r2SCAN predicts that a (001) slab of TaPd₂Pt intermetallic in I4/mmm has an electron work function of 4.24 eV.
r²SCAN+rVV10 gives the (110) surface of LiScAl2 in Fm-3m an electron work function of 3.54 eV.